{"formula": "layered perovskite Sr2RuO4", "sg": "I4/mmm, no. 139", "case": "Cl(O) defect (next to 2 Ru), 5% Cl doping", "xc": "r2SCAN", "c-axis lattice parameter [Å]": 12.84, "average bond length at the dopant site (2 nearest neighbors) [Å]": 2.260, "per-atom volume change ΔV/V_0 [%]": 4.164}
{"formula": "NaPoSeS", "sg": "F222, no. 22", "xc": "PBEsol", "c-axis lattice parameter [Å]": 11.61, "density ρ [g cm⁻³]": 5.699, "mean NN distance [Å]": 2.821, "Na–neighbour distance averaged over the 6 closest atoms [Å]": 2.966}
{"formula": "ZnTiF6", "sg": "R-3, no. 148", "case": "Mg(Zn) defect, on 1 of 4 sublattice sites", "xc": "r2SCAN", "c-axis lattice parameter [Å]": 13.47, "average bond length at the dopant site (6 nearest neighbors) [Å]": 1.985}
{"formula": "Mn2AlZn", "sg": "P4/mmm, no. 123", "xc": "r2SCAN", "c-axis lattice parameter [Å]": 3.674, "density ρ [g cm⁻³]": 6.172, "mean NN distance [Å]": 2.660, "Al–neighbour distance averaged over the 12 closest atoms [Å]": 2.681, "Zn–neighbour distance averaged over the 12 closest atoms [Å]": 2.681}
{"formula": "ZrO2", "sg": "P42/nmc", "case": "Mn substituting for Zr, 1 in 8", "xc": "PBEsol", "c-axis lattice parameter [Å]": 5.182, "average bond length at the dopant site (4 nearest neighbors) [Å]": 1.885, "per-atom volume change ΔV/V_0 [%]": -1.077}
{"formula": "Rb2TeBr4I2", "sg": "I4/m, no. 87", "xc": "HSE06", "remark": "doubtful", "c-axis lattice parameter [Å]": 11.61}
{"formula": "Sr2RhNi3Sb4", "sg": "C222, no. 21", "case": "Cu(Ni) defect (4-fold site), on 1 of 9 sublattice sites", "xc": "r2SCAN", "c-axis lattice parameter [Å]": 10.22, "average bond length at the dopant site (4 nearest neighbors) [Å]": 2.681, "per-atom volume change ΔV/V_0 [%]": 0.510}
{"formula": "Cu2CdSiTe4", "sg": "Fmm2, no. 42", "xc": "HSE06", "c-axis lattice parameter [Å]": 11.90, "density ρ [g cm⁻³]": 5.719, "mean NN distance [Å]": 2.590, "Cu–neighbour distance averaged over the 4 closest atoms [Å]": 2.594, "measured": "Cu2CdSiTe4 (stannite, I-42m): density 5.86 g/cm³ (300 K, X-ray)"}
{"formula": "MgLa2Zn4Si3", "sg": "C222, no. 21", "xc": "PBEsol", "c-axis lattice parameter [Å]": 10.63}
{"formula": "Ti2V2GeSi", "sg": "P4mm, no. 99", "case": "W(V) defect, on 1 of 8 sublattice sites", "xc": "r2SCAN", "c-axis lattice parameter [Å]": 6.992, "average bond length at the dopant site (8 nearest neighbors) [Å]": 2.574, "per-atom volume change ΔV/V_0 [%]": 0.753}
{"formula": "Cr4InGeC2", "sg": "P-6m2, no. 187", "case": "Al(Ge) defect, on 1 of 4 sublattice sites", "xc": "r2SCAN", "remark": "doubtful", "c-axis lattice parameter [Å]": 12.58, "average bond length at the dopant site (6 nearest neighbors) [Å]": 2.634, "per-atom volume change ΔV/V_0 [%]": 5.024}
{"formula": "O1-NiO2", "sg": "P-3m1, no. 164", "case": "Zn(Ni) defect, 16.7% Zn doping", "xc": "r2SCAN+D3(BJ)", "remark": "doubtful", "c-axis lattice parameter [Å]": 4.347}
{"formula": "Pt3Au12Ag", "sg": "P4/mmm, no. 123", "case": "Ga(Au) defect (site 4 of 5), on 1 of 24 sublattice sites", "xc": "r2SCAN", "c-axis lattice parameter [Å]": 16.39, "average bond length at the dopant site (12 nearest neighbors) [Å]": 2.834, "per-atom volume change ΔV/V_0 [%]": -0.241}
{"formula": "C", "sg": "R-3m, no. 166", "case": "S(C) defect (site 1 of 2), 6.25% S doping", "xc": "r2SCAN+rVV10", "remark": "doubtful", "c-axis lattice parameter [Å]": 21.82}
{"formula": "Pb3O4", "sg": "P42/mbc", "case": "P substituting for Pb (3-fold site), 1 in 12", "xc": "r2SCAN", "c-axis lattice parameter [Å]": 6.682, "average bond length at the dopant site (3 nearest neighbors) [Å]": 1.637, "per-atom volume change ΔV/V_0 [%]": -0.584}
{"formula": "scheelite-type LuVO4", "case": "Ag(V) defect, on 1 of 4 sublattice sites", "xc": "r2SCAN", "c-axis lattice parameter [Å]": 10.81, "average bond length at the dopant site (4 nearest neighbors) [Å]": 1.966, "per-atom volume change ΔV/V_0 [%]": 0.468}
{"formula": "YbCo3", "sg": "R-3m, no. 166", "xc": "PBEsol", "c-axis lattice parameter [Å]": 23.74}
{"formula": "Sr7Bi3O2", "sg": "I4/mmm, no. 139", "xc": "r2SCAN", "remark": "doubtful", "c-axis lattice parameter [Å]": 28.29}
{"formula": "TiIrGa5", "sg": "P4/mmm, no. 123", "case": "Li(Ga) defect (11-fold site), on 1 of 20 sublattice sites", "xc": "r2SCAN", "remark": "doubtful: the cells may differ in a second way, such as a distortion that only some of them made, so their differences needn't come from the stated change", "c-axis lattice parameter [Å]": 6.284}
{"formula": "Ti5Se4", "sg": "I4/m, no. 87", "case": "Na(Ti) defect (7-fold site), 10% Na doping", "xc": "r2SCAN", "c-axis lattice parameter [Å]": 3.581, "average bond length at the dopant site (7 nearest neighbors) [Å]": 2.806, "per-atom volume change ΔV/V_0 [%]": 5.281}
{"formula": "Ruddlesden-Popper Ba2ZrO4", "sg": "I4/mmm, no. 139", "case": "As(O) defect (next to 2 Zr), on 1 of 20 sublattice sites", "xc": "HSE06", "c-axis lattice parameter [Å]": 13.39, "average bond length at the dopant site (2 nearest neighbors) [Å]": 2.593, "per-atom volume change ΔV/V_0 [%]": 6.017}
{"formula": "BaSi2", "sg": "P6/mmm, no. 191", "case": "Cu(Si) defect, on 1 of 24 sublattice sites", "xc": "r2SCAN", "remark": "doubtful: the cells may differ in a second way, such as a distortion that only some of them made, so their differences needn't come from the stated change", "c-axis lattice parameter [Å]": 5.161, "per-atom volume change ΔV/V_0 [%]": -0.423}
{"formula": "La2BiO2", "sg": "I4/mmm", "case": "B substituting for O, 10% B", "xc": "r2SCAN", "c-axis lattice parameter [Å]": 13.57, "average bond length at the dopant site (4 nearest neighbors) [Å]": 2.526, "per-atom volume change ΔV/V_0 [%]": -0.218}
{"formula": "Sn2TiO4", "sg": "P42/mbc", "case": "C substituting for O (next to 1 Sn and 2 Ti), 1 in 16", "xc": "r2SCAN", "c-axis lattice parameter [Å]": 6.012, "average bond length at the dopant site (3 nearest neighbors) [Å]": 2.165, "per-atom volume change ΔV/V_0 [%]": -0.357}
{"formula": "CsCaHF2", "sg": "P4/mmm, no. 123", "case": "Bi(Ca) defect, on 1 of 6 sublattice sites", "xc": "r2SCAN", "c-axis lattice parameter [Å]": 4.506, "average bond length at the dopant site (6 nearest neighbors) [Å]": 2.424, "per-atom volume change ΔV/V_0 [%]": 3.924}
{"formula": "CdAs2", "sg": "I4_122, no. 98", "case": "Co(As) defect, on 1 of 16 sublattice sites", "xc": "r2SCAN", "c-axis lattice parameter [Å]": 4.733, "average bond length at the dopant site (4 nearest neighbors) [Å]": 2.448, "per-atom volume change ΔV/V_0 [%]": -1.272}
{"formula": "SnSb3", "sg": "R-3m, no. 166", "case": "Pb(Sb) defect, on 1 of 24 sublattice sites", "xc": "r2SCAN", "remark": "doubtful: two programs disagree under PBEsol", "c-axis lattice parameter [Å]": 11.46}
{"formula": "Sn2As2Se5", "sg": "P-3m1", "case": "Br substituting for Se (next to 3 As), 1 in 20", "xc": "r2SCAN+rVV10", "remark": "doubtful: the cells may differ in a second way, such as a distortion that only some of them made, so their differences needn't come from the stated change", "c-axis lattice parameter [Å]": 16.96, "per-atom volume change ΔV/V_0 [%]": 4.842}
{"formula": "β-cristobalite SiO2", "sg": "I-42d, no. 122", "xc": "PBEsol", "c-axis lattice parameter [Å]": 7.359, "measured": "a = 5.07, c = 7.17 Å (β-cristobalite)"}
{"formula": "MgHf2Pd9", "sg": "P4/mmm, no. 123", "case": "Zn(Pd) defect (site 2 of 4), on 1 of 18 sublattice sites", "xc": "r2SCAN", "c-axis lattice parameter [Å]": 11.99, "average bond length at the dopant site (12 nearest neighbors) [Å]": 2.824, "per-atom volume change ΔV/V_0 [%]": -0.001}
{"formula": "scheelite-type YVO4", "sg": "I4_1/a, no. 88", "case": "Sc(V) defect, on 1 of 4 sublattice sites", "xc": "r2SCAN", "c-axis lattice parameter [Å]": 11.18, "average bond length at the dopant site (4 nearest neighbors) [Å]": 2.005, "per-atom volume change ΔV/V_0 [%]": 3.433}
{"formula": "HgSe", "sg": "C2, no. 5", "xc": "rev-vdW-DF2", "c-axis lattice parameter [Å]": 9.833, "density ρ [g cm⁻³]": 8.772, "measured": "HgSe (zincblende, F-43m): density 8.24 g/cm³ (calculated from unit cell)"}